Simulation summary

- reaction Me-amd* → CH3NC(CH2)NCH3* + H* on Ru(10-11), Me-amd: N,N'-dimethylacetamidinate: harmonic transition-state theory on rev-vdW-DF2 (remark: this method missed its lab check on barriers) log10 of the rate constant of the forward reaction in s⁻¹ at 200 °C 7.6, log10 of the rate constant of the forward reaction in s⁻¹ at 300 °C 8.5, log10 of the rate constant of the forward reaction in s⁻¹ at 400 °C 9.2, log10 of the reverse rate coefficient in s⁻¹ per surface site at 300 °C, for unit coverages of the reacting species 6.0
- monoclinic HfO2 (space group P21/c), Ni on Hf's site, charge +2, spin 1, about C1 symmetry, nucleus: O with 1 Ni at 2.01 Å and 3 Hf at 2.19 to 2.58 Å, 2.96 Å from the atom with the most spin: r²SCAN on HSE06 geometries (remark: a lower, rearranged state exists) ¹⁷O quadrupole coupling constant -5.18 MHz, spin-up minus spin-down electron count in the atom's Voronoi cell 0.097 electrons
- ZrCl4 adsorbed on Ge(100)-(2×1), with one OH and one H on each dimer, and every OH on the same side of the row, coverage 0.78 per nm², intact: r²SCAN+rVV10 (remark: at best metastable, as a reacted form is lower in r2SCAN+rVV10) q_ads (Bader, net) -0.10 e, VL shift upon adsorption 1.14 eV
- hydroxylated β-Ga₂O₃(010) (5.8 terminal OH/nm², 5.8 bridging OH/nm²), O atom (in GaHO; bonded to H and Ga) of the adsorbed product of the step (O)2GaEt* + H2O → (O)2Ga(OH)* + C2H6 (earlier: GaEt3 binds at O-H and loses Et as C2H6, then the grafted group loses Et as C2H6 to another O-H), surface coverage 0.73 nm⁻²: HSE06 ΔSCF on r²SCAN+rVV10 geometries (remark: its lab check passed, but had no case like this; the product may have lower forms) O 1s binding energy (referenced to the vacuum level of the adsorbate-free surface, calibrated to one measured line) 536.14 eV, O 1s binding energy shift relative to the substrate peak 0.38 eV
- polar orthorhombic (Pca21) HfO2 with Ti on 6.25% of the cation sites, stress-free, one quasi-random Hf30Ti2O64 cell, uniform polarization reversal through the tetragonal structure: r²SCAN+rVV10 (remark: this method missed its lab check; real films switch at far lower fields) intrinsic Ec from the steepest slope of the path (forward) 14.7 MV/cm, Ec (intrinsic, max. path slope, backward) 20.3 MV/cm
- wurtzite AlN containing 33.3 at.% yttrium relative to total cations, zero stress, single Al₃₂Y₁₆N₄₈ SQS, monodomain state: DFT-HSE06 (remark: not checked against measurements) stiffness coefficient C11 259 GPa, stiffness coefficient C12 132 GPa, stiffness coefficient C13 122 GPa, stiffness coefficient C33 224 GPa, stiffness coefficient C44 79 GPa
- C-type yttrium oxide, C on the Y site, 24d Wyckoff site with 6 oxygen neighbors, average site–O distance 2.28 Å: DFT-HSE06 (remark: the carriers may be the host's own; a charge may not be stable; this method missed its lab check) lowest stable charge state -3 e
- Cl interstitial in amorphous In-Ga-Zn-O (In:Ga:Zn = 2:2:1), site where the -1 charge state is a chloride anion, Cl coordinated to one Ga at 2.48 Å and two In at 2.61 and 2.95 Å, EF at the conduction band edge, with respect to 1/2 Cl₂: DFT-r2SCAN (remark: a learned potential made the glass; not checked against measurements; one site in one model) energy required to form the defect in charge state -1 -0.46 eV